Q: What does rev-vdW-DF2//r2SCAN+rVV10 give for the reaction TiCl4 → TiCl3* + Cl* (dissociative adsorption) on bare GaN(10-10) (0.99 nm² cell) (remark: not checked against measurements; other bonds change too)?
A: The reaction energy (from the separated reactants to the product) is -3.07 eV.

Task: estimate the r2SCAN+rVV10//rev-vdW-DF2 result for the elementary step *Hf(NH3)I2 → *Hf(NH2)(HI)I on the Hf/N-terminated (100) surface of HfN (remark: this method puts whole depositions too far uphill).
Answer: reaction energy (each species adsorbed separately) 1.43 eV

Task: estimate the rev-vdW-DF2//r2SCAN+rVV10 result for the reaction O-H* + Hf(NMe2)4 → O-Hf(NMe2)3* + HNMe2 (first ligand exchange) on hydroxylated monoclinic HfO2(-111), with 2.3 terminal OH, 2.3 bridging OH and 2.3 H2O per nm² (1.31 nm² cell) (remark: not checked against measurements).
Answer: reaction energy (from the separated reactants to the separated products) -1.85 eV, reaction energy (from the separated reactants to the separated products, at the best site found) -2.53 eV, reaction energy (from the separated reactants to the adsorbed products, before desorption) -2.29 eV and desorption energy of the gaseous product 0.44 eV

Q: What does r2SCAN+rVV10//rev-vdW-DF2 give for the reaction SiH3CH3* → CH3* + SiH3* on Si-terminated MnP-type RhSi(011) (axes b < a < c) precovered with 4.4 CH2CHCH2 per nm² (1.58 nm² cell) (remark: not checked against measurements; the layer rearranges into a higher form than its reference, and a lower one may exist)?
A: The reaction energy (each species adsorbed separately) is -0.44 eV.

Task: estimate the r2SCAN+rVV10//rev-vdW-DF2 result for the reaction AlHF* → AlH* + F* on Al-terminated D023-ZrAl3(110) (remark: this method puts whole depositions too far uphill).
Answer: reaction energy (each species adsorbed separately) 0.06 eV

Task: estimate the rev-vdW-DF2 result for the reaction AlH2(iPr-amd)* → AlH2* + iPr-amd* on Al/Cu-terminated θ-CuAl2(101) (iPr-amd: N,N'-diisopropylacetamidinate) (remark: this method puts whole depositions too far uphill).
Answer: reaction energy (each species adsorbed separately) 0.20 eV

Task: estimate the optB88-vdW//rev-vdW-DF2 result for HCHO* decomposition to CH2* and O* on the (111) face of rhodium carrying 1.9 acetylacetonate groups per square nanometer (1.57 nm² cell, acac: acetylacetonate) (remark: not checked against measurements).
Answer: reaction energy (each species adsorbed separately) -0.05 eV

Task: estimate the r2SCAN+rVV10//rev-vdW-DF2 result for the reaction Hf(CH3O)(MeCp)* → Hf(MeCp)* + CH3O* on Si-terminated HfSi(210) (axes b < c < a) (remark: this method puts whole depositions too far uphill).
Answer: reaction energy (each species adsorbed separately) 1.22 eV

Task: estimate the rev-vdW-DF2 on r2SCAN+rVV10 geometries result for the reaction Si-O + HF → Si-F + H-O of one molecule with one Si-O bond in amorphous phase of CaMgSi2O6 (at one 1.62 Å bond picked for a low transition state, with the attacked Si bonded to 4 O, and the leaving O to 1 Si and 2 Mg at angles of 110° and 120° to the bond) (remark: the same calculation in r2SCAN+rVV10 missed its lab check on reaction energies; a learned potential made the glass; other bonds change too; the search is unsure in glasses with a metal; the attacked bond doesn't fully break).
Answer: reaction energy (from the free gas and the empty glass, negative if favourable) -0.64 eV

Q: What does r2SCAN+rVV10//rev-vdW-DF2 give for SiH3Cl* → SiH3* + Cl* on the Si-terminated tetragonal MoSi2(112) surface with 1.8 C6H6/nm² preadsorbed (1.65 nm² cell) (remark: not checked against measurements; an adsorbed state may be short-lived)?
A: The reaction energy (each species adsorbed separately) is -0.86 eV.

Q: What does r2SCAN on r2SCAN+rVV10 geometries give for the reaction Sn-O + NH3 → Sn-NH2 + H-O of one molecule with one Sn-O bond in amorphous phase of SnO2 (at one 2.07 Å bond picked as typical, with the attacked Sn bonded to 5 O, and the leaving O to 3 Sn at angles of 113° and 128° to the bond) (remark: the same calculation in r2SCAN+rVV10 missed its lab check on reaction energies; a learned potential made the glass; other bonds change too; the search is unsure in glasses with a metal; the attacked bond doesn't fully break; includes a lasting rearrangement of the glass)?
A: The reaction energy (from the free gas and the empty glass, negative if favourable) is 2.19 eV.

Task: estimate the HSE06-D3(BJ)//r2SCAN+rVV10 result for the reaction SnH3* + H* → SnH2* + H2(g) (elimination from an adsorbed fragment; the group's H leaves with the other site's H) at the two atoms of one dimer (Si-SnH3 and Si-H) on otherwise passivated Si(001)-(2×1):H surface (2.36 nm² cell) (remark: not checked against measurements; the path's product lies well above the lowest).
Answer: reaction energy (to the separated products) 2.06 eV

Q: What does optB88-vdW//rev-vdW-DF2 give for the reaction AlH2(Me-amd)* → AlH(Me-amd)* + H* on Co(0001) (Me-amd: N,N'-dimethylacetamidinate) (remark: this method puts whole depositions too far uphill)?
A: The reaction energy (each species adsorbed separately) is -0.70 eV.

Q: What does rev-vdW-DF2 give for OH_ads → H_ads + O_ads on Ni2Al3(10-11), Al-terminated (remark: not checked against measurements)?
A: The reaction energy (each species adsorbed separately) is -0.77 eV.

Task: estimate the r2SCAN+rVV10//rev-vdW-DF2 result for SiFCH3_ad → CH3_ad + SiF_ad on ZrSi2(021) (Si-term., c < a < b) (remark: not checked against measurements).
Answer: reaction energy (each species adsorbed separately) -0.57 eV

Task: estimate the ωB97M-V//r2SCAN+rVV10 result for the etch step (*AsF)(*F)2InF → the surface without it + InF3(g) (InF3 leaving; once the site has reacted with 3 F2) on InAs (110) surface, no adsorbates (1.57 nm² cell) (remark: not checked against measurements).
Answer: reaction energy (to the separated products) 2.12 eV and desorption energy of the gaseous product 2.12 eV

Q: What does rev-vdW-DF2//r2SCAN+rVV10 give for the etch step *Ga + *AsH2 + HBr(g) → *Ga-Br + AsH3(g) (HBr turning AsH2 into AsH3, with its Br going to Ga; once the site has reacted with 2 HBr) on bare (110)-oriented In0.5Ga0.5As substrate (1.46 nm² cell) (remark: not checked against measurements; other bonds change too; the alloy is an ordered stand-in)?
A: The reaction energy (from the separated reactants to the separated products, at the best site found) is -0.91 eV.

Task: estimate the optB88-vdW//rev-vdW-DF2 result for the reaction Cu(P(CH3)3)(acac)* → Cu(CH3C(O)CHC(CH2)O)(P(CH3)3)* + H* on Al/Cu-terminated η2-CuAl(001) (axes b < c < a) (acac: acetylacetonate) (remark: this method puts whole depositions too far uphill; a bond is so stretched that an adsorbate may be little more than its pieces).
Answer: reaction energy (each species adsorbed separately) -0.79 eV

Task: estimate the rev-vdW-DF2//r2SCAN+rVV10 result for the reaction H* + Br* → HBr(g) (recombinative desorption) at the two atoms of one dimer (Ge-H and Sn-Br) on otherwise uncovered germanium (001) surface with 2×1 periodicity (2.56 nm² cell) (remark: not checked against measurements; other bonds change too).
Answer: reaction energy (to the separated products) 1.60 eV

Task: estimate the optB88-vdW//rev-vdW-DF2 result for CH3I* dissociation to CH3* and I* on C54-phase TiSi2(131) with mixed Si/Ti termination (indexed with a < b < c) (remark: not checked against measurements).
Answer: reaction energy (each species adsorbed separately) -1.55 eV

Task: estimate the r2SCAN+rVV10//rev-vdW-DF2 result for the Langmuir–Hinshelwood step cyclo[CH(O)CHCHCHCHCH](a) + O(a) → cyclo[CCHCHCH(O)CHCH](a) + OH(a) over Ir(100) (remark: not checked against measurements).
Answer: reaction energy (each species adsorbed separately) -0.20 eV

Q: What does HSE06-D3(BJ)//r2SCAN+rVV10 give for the reaction SiH2Cl2(g) + H* → SiH2Cl* + HCl(g) (exchange with a surface group; the molecule's Si atom gives one of its own H atoms to the leaving group, and takes the surface's) at a surface Al atom on AlN (0001) surface, H-covered (H on three top atoms in four, 1.00 nm² cell) (remark: not checked against measurements; other bonds change too)?
A: The reaction energy (from the separated reactants to the separated products) is -1.01 eV.

Task: estimate the rev-vdW-DF2//r2SCAN+rVV10 result for the etch step (*Si)GeH3 → *SiH + GeH2(g) (GeH2 leaving; once the site has reacted with 2 H2) on (2×1) Si0.5Ge0.5(100) with one hydrogen atom chemisorbed on each atom of the surface dimers (at the Ge that starts bonded to H at 1.53, H at 1.53, H at 1.54 and Si at 2.40 Å, whose 1.53 Å bond breaks, whose 2.40 Å bond breaks, 1.22 nm² cell) (remark: r2SCAN+rVV10 missed its lab check on desorption; may include the relief of strain in an etched pit; one random arrangement of the alloy).
Answer: reaction energy (to the separated products) 1.78 eV

Q: What does r2SCAN+rVV10//rev-vdW-DF2 give for AlCl2* → AlCl* + Cl* on Al/Ru-terminated RuAl(110) (remark: this method puts whole depositions too far uphill; the slab's lower magnetic state isn't used)?
A: The reaction energy (each species adsorbed separately) is -0.18 eV.